How well do first-principles methods describe Ir3Si (I4/mcm)?

Density
- calculated, r²SCAN: 18.31 g/cm³
- calculated, BEEF-vdW: 17.84 g/cm³
- calculated, PBEsol: 18.48 g/cm³
- experiment: 18.52 g/cm³ (SeTl type)

Lattice constant c
- calculated, PBEsol: 7.973 Å
- calculated, r²SCAN: 7.98 Å
- experiment: 7.954 Å (U3Si type)
- experiment: 7.934 Å (SeTl type)
- experiment: 7.95 Å (U3Si type)

Formation energy
- calculated, BEEF-vdW: -0.372 eV/atom
- calculated, PET-OMAD-S (machine-learned potential): -0.406 eV/atom
- calculated, WC: -0.378 eV/atom
- calculated, r²SCAN: -0.396 eV/atom
- calculated, vdW-DF3-opt2: -0.358 eV/atom
- calculated, MS1: -0.331 eV/atom
- calculated, SevenNet-l3i5 (machine-learned potential): -0.351 eV/atom
- calculated, PBEsol: -0.408 eV/atom
- calculated, the RPA on formation and cohesion (on r2SCAN's orbitals): -0.353 eV/atom
- calculated, HSE06: -0.511 eV/atom
- calculated, rSCAN: -0.39 eV/atom
- calculated, PET-MAD-S 1.6 (machine-learned potential): -0.397 eV/atom
- experiment: -36.7 kcal/mol, or -0.398 eV/atom (formation enthalpy, 298 K)

Lattice constant a
- calculated, r²SCAN: 5.244 Å
- calculated, PBEsol: 5.221 Å
- experiment: 5.222 Å (U3Si type)